DFT results

We ran HSE06 hybrid DFT on B on Si's site next to a vacancy of Si in zinc-blende SiGe [F-43m] (an ordered alloy, charge -1, spin 1, about Cs symmetry, nucleus: Ge with 3 Si at 2.42 to 2.43 Å, 3.54 Å from the atom with the most spin, mean of 2 alike) (remark: the isotropic part lacks core polarization) and found that its germanium-73 hyperfine tensor eigenvalue closest to zero is -94.9 MHz, its intermediate-magnitude principal value of the ⁷³Ge hyperfine tensor is -95.3 MHz and its principal component of A(⁷³Ge) with the largest absolute value is -117 MHz.

We ran HSE06 hybrid DFT on B on Ge's site in alpha-quartz GeO2 [P3121] (charge 0, spin 1/2, about C1 symmetry, nucleus: Ge with 4 O at 1.73 to 1.78 Å, 1.78 Å from the atom with the most spin) (remark: the isotropic part lacks core polarization) and found that its germanium-73 hyperfine tensor eigenvalue closest to zero is 23.2 MHz, its intermediate-magnitude principal value of the ⁷³Ge hyperfine tensor is 23.7 MHz and its principal component of A(⁷³Ge) with the largest absolute value is 24.8 MHz.

When Ge on the Si site in quartz (O2Si) [P3221] (charge -1, spin 1/2, about C1 symmetry, nucleus: Ge with 4 O at 1.80 to 1.92 Å, part of the defect and with the most spin) is calculated with HSE06 hybrid DFT (remark: a lower, rearranged state exists; the isotropic part lacks core polarization), the germanium-73 hyperfine tensor eigenvalue closest to zero is -752 MHz, the intermediate-magnitude principal value of the ⁷³Ge hyperfine tensor is -756 MHz and the principal component of A(⁷³Ge) with the largest absolute value is -790 MHz.

We ran HSE06 hybrid DFT on B on Ge's site next to a vacancy of Ge in diamond-cubic Ge [Fd-3m] (at the measured lattice, charge 0, spin 1/2, about Cs symmetry, nucleus: Ge with 4 Ge at 2.44 to 2.47 Å, 4.11 Å from the atom with the most spin, mean of 2 alike) (remark: sensitive to the k-mesh; rough, as it's sensitive to the k-mesh; the isotropic part lacks core polarization) and found that its germanium-73 hyperfine tensor eigenvalue closest to zero is -12.8 MHz, its intermediate-magnitude principal value of the ⁷³Ge hyperfine tensor is -13.2 MHz and its principal component of A(⁷³Ge) with the largest absolute value is -19.2 MHz.